[ωB97X-D3(BJ)] gaseous 2-C4F6⁺, doublet, cation of: hexafluoro-2-butyne: maximum Hirshfeld net spin (α − β) at any one carbon centre = 0.45